Simulation summary

| formula | system | method | remark | isotropic ¹⁷O hyperfine coupling [MHz] | principal ¹⁷O hyperfine value (smallest in size) [MHz] | principal ¹⁷O hyperfine value (middle in size) [MHz] | principal ¹⁷O hyperfine value (largest in size) [MHz] |
|---|---|---|---|---|---|---|---|
| a-In–Ga–Zn–O with cation ratio In:Ga:Zn = 2:3:1 | O atom (neighbours Zn at 1.85 Å (which has 3 O), In at 2.06 Å (4 O), In at 2.10 Å (6 O); 3.24 Å from the defect) at an O vacancy with one H 6.0 Å away (charge 0; as H on metal; the missing O was bonded to 1 In and 2 Ga; the metals nearest to the vacant site are In at 2.0 Å, Zn at 2.2 Å, Ga at 2.5 Å, Ga at 3.0 Å and In at 3.1 Å) | r2SCAN | not checked against measurements; a learned potential made the glass; this form is never the stable one in HSE06 | -64.2 | -54.1 | -54.4 | -84.1 |
| a-In–Ga–Zn–O with cation ratio In:Ga:Zn = 1:1:4 | O atom (neighbours Ga at 1.87 Å (which has 3 O), Zn at 1.95 Å (4 O), Zn at 1.95 Å (4 O); 3.22 Å from the defect) at an O vacancy with one H 2.5 Å away (charge 0; as H on metal; the missing O was bonded to 1 In, 1 Ga and 2 Zn; the metals nearest to the vacant site are Ga at 1.8 Å, Zn at 2.1 Å, In at 2.4 Å, Zn at 2.5 Å and Ga at 3.3 Å) | LAK on r2SCAN geometries | not checked against measurements; a learned potential made the glass; this form is never the stable one in HSE06 | -50.5 | -37.4 | -37.7 | -76.3 |